Simulation summary

Ti2VMoS8 in #25 by rev-vdW-DF2 (remark: doubtful) => extinction coefficient at 589 nm 1.282
beta-MoB in #63, (100) in-plane biaxial strain of +1%, no out-of-plane cell relaxation by r2SCAN meta-GGA => electronic density of states near the Fermi level (within about 0.2 eV) 0.440 states/eV per atom, avg. Fermi velocity vF 5.843 10⁵ m/s, E_strain 4.862 meV/atom, average in-plane normal stress (+ tensile, − compressive) 7.361 GPa
ScAgSe2 in P3m1 by DFT (PBEsol) => volume per atom 22.9 Å3/atom
Cu3Rh in #194 by PET-OMAD-S (machine-learned potential) => E_form 0.06 eV per atom
Co2Ag3Cu3 in #38 by MACE-MPA-0 (machine-learned potential) (remark: without LO-TO splitting) => highest phonon wavenumber at q = 0 (without LO–TO splitting) 211 1/cm
C18H10F2N2O4 in #14 by r²SCAN+D3(BJ) => lowest zone-centre optic mode frequency (negative when imaginary) 25.00 1/cm
Ti3Co3IrAl in #20 by PET-OMat-S (machine-learned potential) (remark: without LO-TO splitting) => highest phonon wavenumber at q = 0 (without LO–TO splitting) 376 1/cm
PuSe in Pm-3m by HSE06 hybrid DFT => net spin moment 3.00 Bohr magnetons per atom
α-GeS, applied [100]–[010] shear of +3.6% by rev-vdW-DF2 => electron effective mass m* 0.26 m_e
HfSn3S7Se in R3m, -2.4% biaxial strain in the (0001) plane by M06-2X => theoretical energy gap 3.83 eV
ZrSi5C6 in #115 by PET-MAD-S 1.6 (machine-learned potential) (remark: without LO-TO splitting) => highest phonon wavenumber at q = 0 (without LO–TO splitting) 871 1/cm
TiP2O6F2 in #164 by HSE06+D3 => theoretical minimum vertical band gap 4.128 eV, reciprocal of the direction-averaged inverse hole effective mass 1.835 m_e
HgAlGaSe2Te2 in #5 by GW (G0W0@r²SCAN) => theoretical energy gap 2.08 eV
Na5BiO5 in #12 by HSE06 hybrid DFT => theoretical minimum vertical band gap 2.614 eV
Pr2Zr2O5S2 in #139, under 10 GPa pressure by HSE12 => theoretical energy gap 3.10 eV
Ta6GeSb in #200 by optB88-vdW => electronic density of states near the Fermi level (within about 0.2 eV) 0.926 states/eV per atom
C11H15AuCl2N2O2 in #1 by rVV10 (remark: doubtful: the cell isn't fully relaxed) => reciprocal of the direction-averaged inverse hole effective mass 4.126 m_e
V3Co2Pt in #123, constrained to the V3Rh2Pt lattice by rSCAN => electronic density of states near the Fermi level (within about 0.2 eV) 1.188 states/eV per atom
Ca3Sc3Si2TaO14 in #150 by MACE-MPA-0 (machine-learned potential) => lowest zone-centre optic mode frequency (negative when imaginary) -91.53 1/cm
Fe4Pt5Ni in #123 by PBEsol+DMFT => largest persistent d-electron local moment in the paramagnet 2.663 Bohr magnetons, instantaneous d-shell moment (maximum over sites) 2.871 Bohr magnetons
SrGeF6 in #166 by DFT (PBEsol) => compression modulus 63 GPa
CoCuAl2 in #44 by DFT (PBEsol) => volume per atom 12.5 Å3/atom
Pt6CoSi7 in #123 by BEEF-vdW => volume per atom 14.2 Å3/atom
Mg4S2SeTe in #156 by DFT (PBEsol) => reciprocal of the direction-averaged inverse hole effective mass 0.469 m_e, G_VRH 14.38 GPa, isotropic Young's modulus in the Voigt–Reuss–Hill (VRH) scheme 39.22 GPa, C11 70.44 GPa, C12 40.19 GPa
CdGeZn2O4 in P2/m by r2SCAN meta-GGA (remark: doubtful) => electron effective mass m* 0.60 m_e
ReRu3 in #194 by MS1 => volume per atom 13.6 Å3/atom
NaLuTe2 in #166 by r2SCAN meta-GGA => C33 49.33 GPa, C44 19.61 GPa, Hill-averaged Poisson ratio 0.231, longitudinal wave speed cL in a polycrystal 3.203 km s⁻¹, S-wave velocity of the polycrystalline material 1.895 km s⁻¹, Debye characteristic temperature from elastic data 199.7 K
In2TeSe in #69, biaxial ε∥ = -0.75%, (010) plane by HSE06 hybrid DFT => volume per atom 30.8 Å3/atom
UAuAs2 in #129 by HSE06 hybrid DFT => electronic density of states near the Fermi level (within about 0.2 eV) 0.322 states/eV per atom, degree of spin polarisation around EF 40.09 %, maximum site-projected spin moment 2.018 Bohr magnetons
FeAuAs4 in #10 by r2SCAN meta-GGA => electronic density of states near the Fermi level (within about 0.2 eV) 0.391 states/eV per atom
CaCu6Si2 in P4/mmm by PET-OMAD-S (machine-learned potential) (remark: without LO-TO splitting) => highest phonon wavenumber at q = 0 (without LO–TO splitting) 389 1/cm
Li2O in #136 by HSE06 hybrid DFT (remark: doubtful: it includes the strain energy of another functional's geometry) => E_form -1.86 eV per atom; vs experiment: Li2O (fluorite type, Fm-3m): formation enthalpy -142.4 kcal/mol (298 K)